LDA run on hexagonal Ta₂NbWS₈ (P6̄m2) finished: density of states within about 0.4 eV of the Fermi level = 0.508 states/eV per atom